DFT results

At the DFT (PBEsol) level, Hf3WO8 (space group No. 71) (fixed Ir3WO8 cell) shows a calculated band gap of 0.00 eV.

According to PBEsol+SOC, TiCo2Al2 (space group No. 139) (6 GPa) has a calculated band gap of 0.00 eV.

At the SG4 level, rock-salt ZrC ([111] axis strained uniaxially by +1%) (remark: without LO-TO splitting) shows a highest zone-center phonon frequency of 449 cm-1. In the lab, unstrained ZrC (Fm-3m) shows a zone-centre TO phonon of 13 THz (zone-centre optical mode, TO and LO not distinguished).

At the DFT (r2SCAN) level, Hf2Pt2TlSb (space group No. 122) shows a formation energy of -0.89 eV/atom.

At the hybrid DFT (HSE06) level, Al3PAsSb (space group No. 8) shows a calculated band gap of 1.49 eV.

According to rVV10, Hf3Zr2S6Se4 (space group No. 156) (0.5 GPa) has a lowest optical phonon at the zone centre (negative if imaginary) of 14.20 cm⁻¹.

According to DFT (PBEsol), TiTaCoAl5 (space group No. 123) (remark: not the ground state) has an elastic constant C13 of 76.35 GPa, an elastic constant C33 of 204.4 GPa, an elastic constant C44 of 87.36 GPa, a largest spin moment on one atom of 1.286 μB, a Poisson's ratio (Hill average) of 0.245 and a longitudinal speed of sound in a polycrystal of 6.246 km/s.

At the Tersoff (force field) level, 8H-SiC ([1-100] axis strained uniaxially by +1.5%) shows an energy relative to the unstrained cell of 3.225 meV/atom and a uniaxial stress, positive in tension of 6.645 GPa.

At the AM05 level, MgHfO3 (space group No. 148) shows an elastic constant C33 of 232.9 GPa, an elastic constant C44 of 71.42 GPa, a Poisson's ratio (Hill average) of 0.284, a longitudinal speed of sound in a polycrystal of 5.970 km/s, a transverse speed of sound in a polycrystal of 3.280 km/s and an elastic Debye temperature of 483.8 K.

According to DFT (PBEsol), Mg2ZnO3 (space group No. 139) ([001] axis strained uniaxially by -1.6%) has a calculated band gap of 2.49 eV.

At the DFT (r2SCAN) level, Si3Ge5 (space group No. 215) shows a density of 4.285 g/cm³, a mean distance to the nearest neighbour of 2.410 Å, a lattice constant a of 5.576 Å, a mean distance from Ge to its 4 nearest neighbours of 2.420 Å and a mean distance from Si to its 4 nearest neighbours of 2.406 Å.

According to HISS, W2RuAl (space group No. 65) has a density of states within about 0.2 eV of the Fermi level of 0.503 states/eV per atom.

At the r2SCAN+rVV10 level, Cd2MnI5Cl (space group Cm) shows a density of 5.189 g/cm³, a mean distance to the nearest neighbour of 2.792 Å, a lattice constant a of 7.135 Å, a lattice constant b of 12.48 Å, a lattice constant c of 6.825 Å and a β of the conventional cell of 90.61 °.

According to DFT (r2SCAN), AlCo2Ni (space group P4/mmm) has a density of states within about 0.2 eV of the Fermi level of 0.653 states/eV per atom, a mean Fermi velocity of 2.565 10⁵ m/s, a spin polarisation near the Fermi level of -62.32 % and a largest spin moment on one atom of 1.683 μB.

At the HSE06+D3 level, IrSF (space group P3m1) (at 2 GPa) shows a lattice constant a of 3.334 Å, a lattice constant c of 4.677 Å, a density of 8.972 g/cm³, a mean distance to the nearest neighbour of 2.241 Å, a shortest distance from Ir to its first shell of neighbours of 2.239 Å and a longest distance from Ir to its first shell of neighbours of 2.247 Å.

According to TASK, Ti2V3S4Se6 (space group No. 156) (fixed Ti2Sn3S4Se6 cell) has a calculated band gap of 0.00 eV.